DFT results

1. SrYAuTe3 (Cmcm): r2SCAN+rVV10 shifted to the HSE06 gap calculated absorption onset energy minus bandgap 0.52 eV, direct absorption edge (α = 10 μm⁻¹) 2.65 eV, 589 nm absorption coefficient due to k-conserving transitions 4.7 per μm, ideal solar cell efficiency for a 0.5 μm thick absorber with direct absorption only 21.0 %
2. CsK3Na2Sb2 (P3m1): r2SCAN+rVV10 shifted to the HSE06 gap calculated absorption onset energy minus bandgap 0.21 eV, direct absorption edge (α = 10 μm⁻¹) 2.01 eV, 589 nm absorption coefficient due to k-conserving transitions 15 per μm, ideal solar cell efficiency for a 0.5 μm thick absorber with direct absorption only 25.3 %
3. Cs2RbScBi2 (Ibam): r2SCAN+rVV10 shifted to the HSE06 gap calculated absorption onset energy minus bandgap 0.31 eV, direct absorption edge (α = 10 μm⁻¹) 1.97 eV, 589 nm absorption coefficient due to k-conserving transitions 21 per μm, ideal solar cell efficiency for a 0.5 μm thick absorber with direct absorption only 23.6 %
4. KEu(NH2)4 (C2/c): r2SCAN shifted to the HSE06 gap calculated absorption onset energy minus bandgap 0.00 eV, direct absorption edge (α = 10 μm⁻¹) 2.70 eV, 589 nm absorption coefficient due to k-conserving transitions 0.00 per μm, ideal solar cell efficiency for a 0.5 μm thick absorber with direct absorption only 12.5 %
5. RbAgCoCl6 (C2): r2SCAN+U+rVV10 shifted to the HSE06 gap calculated absorption onset energy minus bandgap 0.22 eV, direct absorption edge (α = 10 μm⁻¹) 1.99 eV, 589 nm absorption coefficient due to k-conserving transitions 23 per μm, ideal solar cell efficiency for a 0.5 μm thick absorber with direct absorption only 26.7 %
6. CrTiMoO6 (P42nm): r2SCAN+U shifted to the HSE06 gap calculated absorption onset energy minus bandgap 0.12 eV, direct absorption edge (α = 10 μm⁻¹) 2.16 eV, 589 nm absorption coefficient due to k-conserving transitions 7.2 per μm, ideal solar cell efficiency for a 0.5 μm thick absorber with direct absorption only 27.2 %
7. BaYAgTeSe2 (Cmcm): r2SCAN+rVV10 shifted to the HSE06 gap calculated absorption onset energy minus bandgap 0.75 eV, direct absorption edge (α = 10 μm⁻¹) 3.34 eV, 589 nm absorption coefficient due to k-conserving transitions 0.69 per μm, ideal solar cell efficiency for a 0.5 μm thick absorber with direct absorption only 13.4 %
8. NaUSb2S6 (R3): r2SCAN+rVV10 shifted to the HSE06 gap calculated absorption onset energy minus bandgap 0.17 eV, direct absorption edge (α = 10 μm⁻¹) 2.47 eV, 589 nm absorption coefficient due to k-conserving transitions 0.42 per μm, ideal solar cell efficiency for a 0.5 μm thick absorber with direct absorption only 18.1 %
9. RaAg2GeSe4 (I222): r2SCAN+rVV10 shifted to the HSE06 gap calculated absorption onset energy minus bandgap 1.32 eV, direct absorption edge (α = 10 μm⁻¹) 3.02 eV, 589 nm absorption coefficient due to k-conserving transitions 0.47 per μm, ideal solar cell efficiency for a 0.5 μm thick absorber with direct absorption only 10.3 %
10. TlBaNpS4 (I4mm): r2SCAN+rVV10 shifted to the HSE06 gap calculated absorption onset energy minus bandgap 0.05 eV, direct absorption edge (α = 10 μm⁻¹) 1.77 eV, 589 nm absorption coefficient due to k-conserving transitions 17 per μm, ideal solar cell efficiency for a 0.5 μm thick absorber with direct absorption only 30.6 %
11. Na2Ba2BiSb (P-6m2): r2SCAN shifted to the HSE06 gap with spin–orbit coupling calculated absorption onset energy minus bandgap 0.61 eV, direct absorption edge (α = 10 μm⁻¹) 1.52 eV, 589 nm absorption coefficient due to k-conserving transitions 24 per μm, ideal solar cell efficiency for a 0.5 μm thick absorber with direct absorption only 6.3 %
12. Ag3ClF2 (Pmmn): r2SCAN shifted to the HSE06 gap calculated absorption onset energy minus bandgap 1.82 eV, direct absorption edge (α = 10 μm⁻¹) 3.79 eV, 589 nm absorption coefficient due to k-conserving transitions 0.12 per μm, ideal solar cell efficiency for a 0.5 μm thick absorber with direct absorption only 3.4 %
13. KRaBiTeO6 (P4/nmm): r2SCAN shifted to the HSE06 gap calculated absorption onset energy minus bandgap 1.28 eV, direct absorption edge (α = 10 μm⁻¹) 3.98 eV, 589 nm absorption coefficient due to k-conserving transitions 0.00 per μm, ideal solar cell efficiency for a 0.5 μm thick absorber with direct absorption only 0.2 %
14. Ag2CuPdBr6 (P1): r2SCAN+rVV10 shifted to the HSE06 gap calculated absorption onset energy minus bandgap 0.03 eV, direct absorption edge (α = 10 μm⁻¹) 1.52 eV, 589 nm absorption coefficient due to k-conserving transitions 10 per μm, ideal solar cell efficiency for a 0.5 μm thick absorber with direct absorption only 31.8 %
15. Tl2SeBr4Cl2 (I4/mmm): r2SCAN+rVV10 shifted to the HSE06 gap calculated absorption onset energy minus bandgap 0.31 eV, direct absorption edge (α = 10 μm⁻¹) 2.82 eV, 589 nm absorption coefficient due to k-conserving transitions 0.00 per μm, ideal solar cell efficiency for a 0.5 μm thick absorber with direct absorption only 7.6 %
16. AuCr2HS4 (P-6m2): r2SCAN shifted to the HSE06 gap calculated absorption onset energy minus bandgap 0.73 eV, direct absorption edge (α = 10 μm⁻¹) 3.06 eV, 589 nm absorption coefficient due to k-conserving transitions 0.00 per μm, ideal solar cell efficiency for a 0.5 μm thick absorber with direct absorption only 3.6 %
17. NiCoO3 (P-1): r2SCAN+U shifted to the HSE06 gap calculated absorption onset energy minus bandgap 0.14 eV, direct absorption edge (α = 10 μm⁻¹) 2.13 eV, 589 nm absorption coefficient due to k-conserving transitions 6.6 per μm, ideal solar cell efficiency for a 0.5 μm thick absorber with direct absorption only 19.3 %
18. silver hexachlororhenate (Ag2ReCl6) (R-3): r2SCAN+rVV10 shifted to the HSE06 gap calculated absorption onset energy minus bandgap 0.25 eV, direct absorption edge (α = 10 μm⁻¹) 2.98 eV, 589 nm absorption coefficient due to k-conserving transitions 0.00 per μm, ideal solar cell efficiency for a 0.5 μm thick absorber with direct absorption only 6.9 %
19. Mg30MnTiO32 (P4/mmm): r2SCAN+U shifted to the HSE06 gap calculated absorption onset energy minus bandgap 1.01 eV, direct absorption edge (α = 10 μm⁻¹) 6.40 eV, 589 nm absorption coefficient due to k-conserving transitions 0.00 per μm, ideal solar cell efficiency for a 0.5 μm thick absorber with direct absorption only 0.8 %
20. Cs2BaU2Se7 (I4/mmm): r2SCAN+rVV10 shifted to the HSE06 gap calculated absorption onset energy minus bandgap 0.24 eV, direct absorption edge (α = 10 μm⁻¹) 1.77 eV, 589 nm absorption coefficient due to k-conserving transitions 16 per μm, ideal solar cell efficiency for a 0.5 μm thick absorber with direct absorption only 26.4 %
21. FeCrO2Br2 (Pmm2): r2SCAN+U+rVV10 shifted to the HSE06 gap calculated absorption onset energy minus bandgap 0.54 eV, direct absorption edge (α = 10 μm⁻¹) 3.21 eV, 589 nm absorption coefficient due to k-conserving transitions 0.00 per μm, ideal solar cell efficiency for a 0.5 μm thick absorber with direct absorption only 7.7 %
22. vanadium mononitride (VN) (I4_1md): r2SCAN shifted to the HSE06 gap calculated absorption onset energy minus bandgap 0.22 eV, direct absorption edge (α = 10 μm⁻¹) 1.20 eV, 589 nm absorption coefficient due to k-conserving transitions 66 per μm, ideal solar cell efficiency for a 0.5 μm thick absorber with direct absorption only 8.4 %
23. CoCrF6 (P-1): r2SCAN+U shifted to the HSE06 gap calculated absorption onset energy minus bandgap 0.04 eV, direct absorption edge (α = 10 μm⁻¹) 2.70 eV, 589 nm absorption coefficient due to k-conserving transitions 0.00 per μm, ideal solar cell efficiency for a 0.5 μm thick absorber with direct absorption only 9.9 %
24. CaTmCuSe2S (Cmcm): r2SCAN shifted to the HSE06 gap (remark: 4f levels left out) calculated absorption onset energy minus bandgap 0.80 eV, direct absorption edge (α = 10 μm⁻¹) 3.61 eV, 589 nm absorption coefficient due to k-conserving transitions 0.00 per μm, ideal solar cell efficiency for a 0.5 μm thick absorber with direct absorption only 7.9 %